Compound  Space group  Functional  Shear modulus [GPa]  Elastic modulus [GPa]  Negative ratio of transverse to axial strain  Density [g cm⁻³]  Bulk modulus under hydrostatic loading [GPa]  Universal anisotropy index A^U  experiment
BaMgPdZn  No. 160  r2SCAN meta-GGA  14.1  38.0  0.34  5.22  39.6  1.4  -
H$_{3}$ISr$_{2}$  No. 164  r2SCAN meta-GGA  22.2  54.8  0.24  4.25  34.6  0.93  -
AgNiSc$_{2}$  No. 225  r2SCAN meta-GGA  33.3  90.0  0.35  5.99  102  0.01  -
La4P3O4  Amm2  r2SCAN meta-GGA  37.7  96.4  0.28  5.22  71.3  0.63  -
Nd3TaO7  C2221  r2SCAN meta-GGA  77.2  196  0.27  7.45  132  0.41  -
Fe3Pt  R-3m  r2SCAN meta-GGA  70.9  190  0.34  11.5  198  3.3  -
Ge$_{2}$Rh$_{3}$Y  No. 74  r2SCAN meta-GGA  85.6  220  0.28  9.00  167  0.11  -
As$_{3}$BaNi$_{3}$  No. 223  r2SCAN meta-GGA  5.8  16.9  0.47  6.51  92.0  0.19  -
La8Si5Bi  I-4  r2SCAN meta-GGA  29.0  73.4  0.26  5.77  51.7  0.17  -
AlCaY  No. 194  r2SCAN meta-GGA  34.5  82.5  0.19  3.14  44.4  0.07  -
BaPdSb  No. 109  r2SCAN+rVV10  24.9  65.7  0.32  6.94  59.5  0.09  -
BiCrO4  P2/c  r2SCAN+U+rVV10  28.5  75.7  0.33  6.24  70.9  3.7  -
P$_{2}$Rh$_{7}$Y$_{3}$  No. 65  r2SCAN meta-GGA  59.5  160  0.34  8.64  167  0.27  -
La$_{6}$PSb$_{5}$  No. 12  r2SCAN+rVV10  35.0  87.9  0.25  6.07  59.6  1.3  -
Sc4NiSi8  Pmm2  r2SCAN meta-GGA  77.2  184  0.19  3.64  96.2  0.38  -
Mg6Rh5Pt  Immm  r2SCAN meta-GGA  67.4  172  0.28  7.99  130  0.27  -
CrNaP$_{2}$S$_{6}$  No. 14  r2SCAN meta-GGA  9.4  23.9  0.27  2.38  11.1  7.8  -
Ga$_{2}$Pd$_{2}$Sr  No. 129  r2SCAN meta-GGA  20.7  57.5  0.39  7.33  87.2  1.7  -
Al$_{2}$La$_{3}$O$_{7}$  No. 139  r2SCAN meta-GGA  107  271  0.26  6.73  189  0.12  -
C$_{2}$S$_{2}$Ti$_{3}$Zr  No. 156  r2SCAN meta-GGA  135  325  0.20  5.07  182  0.07  -
La5GeSe4  I4/m  r2SCAN+rVV10  39.0  99.0  0.27  6.27  71.8  2.0  -
Al$_{5}$Mo  No. 167  r2SCAN meta-GGA  98.7  237  0.20  4.22  131  0.09  Al5Mo (phase not stated): density = 3.981 g/cm³ (X-ray)
BeSe$_{4}$Zn$_{3}$  No. 215  r2SCAN meta-GGA  34.8  89.2  0.28  5.09  68.4  0.63  -
HfS$_{5}$Sc$_{2}$  No. 63  r2SCAN meta-GGA  29.9  78.0  0.30  3.76  62.3  0.74  -